{"formula": "WMoS2Se2", "sg": "P3m1", "case": "neutral selenium vacancy (site 3 of 4), 36-atom host supercell, chemical potentials taken from the elemental phases", "xc": "r2SCAN+D3(BJ)", "E_form [eV]": 2.93}
{"formula": "Hf3ZrO8", "sg": "Amm2", "case": "neutral Hf vacancy (site 1 of 2), 24-atom cell, from the pure elements", "xc": "DFT (LDA)", "remark": "doubtful: it includes the strain energy of another functional's geometry", "E_form [eV]": 17.77}
{"formula": "MnP-type PdGe", "sg": "Pnma", "case": "neutral B interstitial, 32-atom cell, Ge-rich", "xc": "DFT-PBEsol", "E_form [eV]": 2.68}
{"formula": "tetradymite-type Sb2SeTe2", "sg": "R-3m", "case": "neutral Sb vacancy, 35-atom cell, from the pure elements", "xc": "MACE-MPA-0+D3(BJ) (machine-learned potential)", "E_form [eV]": 1.09}
{"formula": "Mg3ZnO4", "sg": "Cmmm", "case": "neutral Mg vacancy (site 1 of 2), 32-atom cell, from the pure elements", "xc": "DFT-r2SCAN", "E_form [eV]": 7.88}
{"formula": "CaIrO3", "sg": "Cmcm", "case": "neutral Ca vacancy, 30-atom cell, from the pure elements", "xc": "MACE-MPA-0 (machine-learned potential)", "E_form [eV]": 5.66}
{"formula": "C15 ZrV2", "sg": "Fd-3m", "case": "neutral Zr-on-V antisite, 24-atom cell, V-rich", "xc": "DFT-PBEsol", "E_form [eV]": 0.44}
{"formula": "rutile TiO2", "case": "neutral lithium in an interstitial position, 24-atom supercell, Ti-rich conditions", "xc": "PET-OMAD-S (machine-learned potential)", "E_form [eV]": -1.29}
{"formula": "Hf4ZrN5", "sg": "Cm", "case": "neutral hafnium vacancy (site 3 of 4), 30-atom host supercell, chemical potentials taken from the elemental phases", "xc": "DFT-PBEsol", "E_form [eV]": 3.31}
{"formula": "AgInSTe", "sg": "R3m", "case": "neutral silver-on-sulfur antisite defect, 28-atom host supercell, chemical potentials taken from the elemental phases", "xc": "DFT-PBEsol", "E_form [eV]": 1.57}
{"formula": "HfNbS4", "case": "neutral Hf vacancy in a sheet, under +1% of biaxial strain in its plane, 36-atom cell, from the pure elements", "xc": "DFT (LDA)", "remark": "doubtful: it includes the strain energy of another functional's geometry", "E_form [eV]": 5.72}
{"formula": "Pd5CdAs", "sg": "P4/mmm", "case": "neutral palladium-on-cadmium antisite defect, 28-atom host supercell, chemical potentials taken from the elemental phases", "xc": "PET-OMAD-S (machine-learned potential)", "E_form [eV]": 1.25}
{"formula": "1T-TiSe2", "case": "neutral selenium vacancy, 27-atom supercell, Ti-rich conditions", "xc": "PBE+D3(BJ)", "E_form [eV]": 0.72}
{"formula": "ScInAl2O6", "sg": "R3", "case": "neutral aluminum vacancy (site 1 of 2), 40-atom host supercell, chemical potentials taken from the elemental phases", "xc": "DFT-PBEsol", "E_form [eV]": 12.13}
{"formula": "MgAg2Al", "sg": "Fm-3m", "case": "neutral silver-on-magnesium antisite defect, 32-atom host supercell, chemical potentials taken from the elemental phases", "xc": "MACE-MPA-0 (machine-learned potential)", "E_form [eV]": 0.57}
{"formula": "fluorite-type CoSi2", "sg": "Fm-3m", "case": "neutral silicon vacancy, 24-atom supercell, Si-rich conditions", "xc": "AM05", "remark": "doubtful: it includes the strain energy of another functional's geometry", "E_form [eV]": 3.00}